At the r²SCAN+D3(BJ) level, Zn2SrBaO2S2 (Amm2) shows an average electron effective mass of 0.43 m₀.
According to PBE+rVV10L, AlSc3Y2La2O12 (P-4) has an average electron effective mass of 0.91 m₀.
According to PBE+D3(BJ), an atomically thin sheet of HfSSe (P2_1/m) (1-layer) has an average electron effective mass of 0.37 m₀.
At the GLLB-SC level, Cd3Se2S (Cmc21) shows an average electron effective mass of 0.12 m₀.
At the WC+SOC level, an atomically thin sheet of Cd2MgCl6 (P-31m) (1-layer) shows an average electron effective mass of 0.48 m₀.
At the GGA-PBEsol level, Ga3In3As2P4 (Cm) shows an average electron effective mass of 0.04 m₀.
According to AM05, In3AsP2 (Cc) has an average electron effective mass of 0.03 m₀.
At the r²SCAN level, GaAs shows an average electron effective mass of 0.05 m₀. In the lab, GaAs (F-43m) shows an electron mass of 0.068 m_e (zincblende).
According to GGA-PBE, WMoSeTe3 (Pmm2) has an average electron effective mass of 0.58 m₀.
According to revPBE, Ag2Na4SbAs (Amm2) (remark: doubtful) has an average electron effective mass of 0.21 m₀.
At the PBE+D3(BJ) level, a sheet of BiScSTe2 (R3m) (1 layer) shows an average electron effective mass of 0.15 m₀.
At the r²SCAN level, InLiRbCsCl6 (R3m) shows an average electron effective mass of 0.82 m₀.
At the rSCAN level, Zr2SrBaO6 (Cmcm) shows an average electron effective mass of 0.60 m₀.
At the r²SCAN+D3(BJ) level, MoWS3Se (Cm) (remark: doubtful) shows an average electron effective mass of 0.69 m₀.
According to DFT-LDA, As2Si3O9 (P6_3/m) has an average electron effective mass of 1.48 m₀.
According to r²SCAN, cubic TiBaO3 (Pm-3m) has an average electron effective mass of 0.64 m₀. Measurements on TiBaO3 (P4mm) find an electron mass of 6.5 m_e (n-type).